Computed values

1. amorphous In-Zn oxide (In:Zn = 2:1), In atom (bonded to 6 O; to 5 O without the defect; 2.96 Å from the defect) at an O vacancy holding two H (charge +2; as one H on metal and a hydroxyl; the missing O was bonded to 2 In and 2 Zn; nearest metals Zn at 2.2 Å, In at 2.2 Å, Zn at 2.3 Å, In at 2.6 Å and In at 2.9 Å): LAK on r2SCAN geometries (remark: such values missed their lab check, which had only other elements; a learned potential made the glass; includes a lasting rearrangement of the glass) quadrupole coupling C_Q of ¹¹⁵In 378 MHz